Simulation summary

formula	system	theory	remark	O 1s BE shift (initial state only) vs. mean O BE of the defect-free film [eV]	O 1s binding energy shift without final-state effects, relative to the same atom in the absence of the defect [eV]
amorphous InGaZnO4 of low density (4.75 g/cm³)	O atom (bonded to 1 In and 2 Ga; 3.47 Å from the defect) at interstitial H (charge -1; as a hydroxyl; nearest metals Ga at 2.3 Å, Zn at 2.5 Å, Ga at 2.7 Å, Ga at 2.8 Å and Zn at 3.0 Å)	r2SCAN	not checked against measurements; a learned potential made the glass; it may ionize in a larger cell; metals trap two of the electrons, and in HSE06 such forms are almost never as stable as charge +1; includes a lasting rearrangement of the glass; without the cell's charged background, about 0.2 eV higher per unit of positive charge; with the core hole its sign may differ	0.75	0.09